Simulation summary

compound, case, functional, remark, effective correlation energy U for defect charge q = +1 [eV]
V_O near the a-La2O3/a-HfO2 interface, "4-coordinated site (all La) in amorphous La2O3, 5.8 Å away from interface 2", HISS, one site in one model; includes a wider rearrangement of the stack; not converged with the cell's size; a lower structure may be missing; the same calculation in HSE06 missed its lab check, 0.42